Simulation summary

## Sc2Mn2Fe3CoC2 in Fmmm
PET-OMat-S (machine-learned potential) results
polycrystalline shear wave velocity: 3.440 km/s
θD from elastic constants: 508.4 K

## Hf4Bi7Sb in I-42m
PET-MAD-S 1.6 (machine-learned potential) results
polycrystalline shear wave velocity: 1.546 km/s
θD from elastic constants: 173.3 K

## ordered Zr0.25Ti0.75V2N in I4mm
PET-OMat-S (machine-learned potential) results
polycrystalline shear wave velocity: 3.571 km/s
θD from elastic constants: 517.8 K

## Ti3Co5Al2 in P4/mmm
PBEsol results
polycrystalline shear wave velocity: 3.440 km/s
θD from elastic constants: 497.8 K

## Pd6NiAg2Sn3 in C2/m
SevenNet-l3i5 (machine-learned potential) results
polycrystalline shear wave velocity: 1.828 km/s
θD from elastic constants: 240.2 K

## VIn3Ga in R-3m
MACE-MPA-0 (machine-learned potential) results
polycrystalline shear wave velocity: 2.245 km/s
θD from elastic constants: 259.6 K

## Co8Cu in I4/mmm
PBEsol results
polycrystalline shear wave velocity: 3.365 km/s
θD from elastic constants: 511.2 K

## Ta3Mo13 in Pm-3m
PBEsol results
remark: doubtful
polycrystalline shear wave velocity: 3.247 km/s
θD from elastic constants: 431.4 K

## ordered Mg0.25Cd0.75Te0.125S0.125Se0.75 in P1
MACE-MPA-0 (machine-learned potential) results
polycrystalline shear wave velocity: 1.739 km/s
θD from elastic constants: 187.6 K

## ordered Cd0.3Hg0.1Zn0.6S in Pm
Stillinger-Weber (force field) results
polycrystalline shear wave velocity: 2.668 km/s
θD from elastic constants: 318.8 K

## Co3Ni2AgAl15 in Cm
EAM (force field) results
remark: doubtful: it relaxed to a cell whose proportions differ from the given one's by over 8%
polycrystalline shear wave velocity: 3.022 km/s
θD from elastic constants: 405.8 K

## Na2LaSbS4 in P2/m
PBEsol results
polycrystalline shear wave velocity: 2.568 km/s
θD from elastic constants: 296.0 K